Computed values

compound & theory & distance to the nearest Au atom (at the easiest hop's saddle) [Å] & height above the clean surface's outermost atom (at the easiest hop's saddle) [Å] & Bader charge (at the easiest hop's saddle) [e] & magnitude of its Hirshfeld spin moment (at the easiest hop's saddle) [μB] \\
\hline
isolated Ta adatom on Au(111) under 1.5% biaxial tensile strain & r²SCAN+rVV10 & 2.48 & 1.54 & 1.32 & 0.98 \\